First-principles data

| compound | space group | system | theory | remark | result |
|---|---|---|---|---|---|
| monoclinic bismuth diselenide | C2/m | - | r²SCAN+rVV10 | - | mean phonon frequency (Bi) 73 cm-1; mean phonon frequency (Se) 130 cm-1 |
| rhombohedral La-Y-Cu-Al compound LaY2Cu2Al7 | R-3m | - | DFT-r2SCAN | - | resistivity at 300 K (a) 22 μΩ cm; resistivity at 300 K (c) 29 μΩ cm |
| trigonal hafnium tantalum molybdenum oxide HfTaMoO6 | P-31c | - | DFT-HSE06 | - | electronic permittivity 4.94; refractive index 2.22; birefringence 0.149; reflectance below the gap 0.144; electronic polarisability 14.7 Å³ per formula unit |
| CuGa2AsS2 | I-4m2 | holes | HSE06 + spin-orbit coupling | - | highest power factor over relaxation time (with a coefficient of at least 100 microvolt per K, 300 K) 13 ×10¹⁰ W/(m K² s) |
| tetragonal Ba2Zr6BCl17 | I4/m | - | r²SCAN+rVV10 and r²SCAN | - | electron Frohlich coupling 5.69; hole Frohlich coupling 9.19; mean longitudinal polar phonon 18 meV |
| trigonal Cu3Mg(OH)6Cl2 | P-3m1 | - | r²SCAN+rVV10 | - | net magnetic moment 0.2 μB/atom |
| triclinic ZnIn2TeSe3 | P1 | electron transport | r²SCAN + spin-orbit coupling | - | Seebeck coefficient at 900 K (doping 1e+18 per cm³) -404 μV/K; Seebeck coefficient at 900 K (doping 1e+19 per cm³) -218 μV/K; Seebeck coefficient at 900 K (doping 1e+20 per cm³) -100 μV/K |
| spinel HgAl2Se4 | - | electron transport | r²SCAN + spin-orbit coupling | - | Seebeck coefficient at 300 K (doping 1e+18 per cm³) -167 μV/K; Seebeck coefficient at 300 K (doping 1e+19 per cm³) -52 μV/K |
| orthorhombic CaSnSeS | Pmm2 | holes in the valence band | HSE06 + spin-orbit coupling | - | Seebeck coefficient at 300 K (doping 1e+18 per cm³) 239 μV/K; Seebeck coefficient at 300 K (doping 1e+19 per cm³) 97 μV/K; Seebeck coefficient at 300 K (doping 1e+20 per cm³) 35 μV/K |
| rock-salt barium monoxide | Fm-3m | O 1s core-level photoemission, reference: IrO2, in space group 136 | DFT-r2SCAN | - | binding energy from the valence band top 527.19 eV; binding energy shift -2.81 eV; initial state part of the shift -3.95 eV; screening part of the shift 1.14 eV |
| hexagonal Gd2OSeF2 | P6_3/m | at 600 K | DFT-r2SCAN | - | median free path (heat carriers) 13 nm; median speed (heat carriers) 2.2 km/s; median lifetime (heat carriers) 5.8 ps |
| monoclinic magnesium dimolybdate | P2_1 | holes in the valence band | r²SCAN + spin-orbit coupling | The holes are so heavy that they may hop rather than move in bands, which the calculation assumes | Seebeck coefficient at 600 K (doping 1e+18 per cm³) 855 μV/K; Seebeck coefficient at 600 K (doping 1e+19 per cm³) 656 μV/K; Seebeck coefficient at 600 K (doping 1e+20 per cm³) 458 μV/K; Seebeck coefficient at 600 K (doping 1e+21 per cm³) 257 μV/K |
| rhombohedral tribarium tungstate | R-3 | electron transport | r²SCAN + spin-orbit coupling | - | Seebeck coefficient at 600 K (doping 1e+18 per cm³) -687 μV/K; Seebeck coefficient at 600 K (doping 1e+19 per cm³) -489 μV/K; Seebeck coefficient at 600 K (doping 1e+20 per cm³) -292 μV/K; Seebeck coefficient at 600 K (doping 1e+21 per cm³) -107 μV/K |
| Hg2CdSe2S | Cmc21 | holes | r²SCAN + spin-orbit coupling | The undoped crystal's own electrons and holes change the coefficient by 10 μV/K or more up to 10¹⁹ per cm³ at 300 K, up to 10¹⁹ at 600 K and up to 10²⁰ at 900 K, and the second set's often at heavier doping and lower temperature too. Those values, of which some even have their sign reversed, hang on the gap, and on giving electrons and holes the same relaxation time. r2SCAN usually makes a gap too narrow. HSE06 gives these bands a gap of 0.54 eV | highest power factor over relaxation time (with a coefficient of at least 100 microvolt per K, 300 K) 5.7 ×10¹⁰ W/(m K² s); highest power factor over relaxation time (with a coefficient of at least 100 microvolt per K, 600 K) 23 ×10¹⁰ W/(m K² s) |
| trigonal magnesium nickel tantalum oxide Mg2Ni2Ta2O9 | P-3c1 | at 300 K | r²SCAN+U | - | lattice thermal conductivity 8.1 W/(m K); isotopically pure lattice thermal conductivity 8.1 W/(m K); lattice thermal conductivity in 100 nm grains 4.4 W/(m K); lattice thermal diffusivity 2.8 mm²/s; isochoric heat capacity 2.93 MJ/(m³ K); heat capacity weighted anharmonic linewidth percent of frequency 1.9 |
| C2H6ClCuSe | P21/c | - | r²SCAN+rVV10 | - | rms displacement at 298 K (Cl, a) 0.176 Å; rms displacement at 298 K (Cl, b) 0.185 Å; rms displacement at 298 K (Cl, c) 0.175 Å |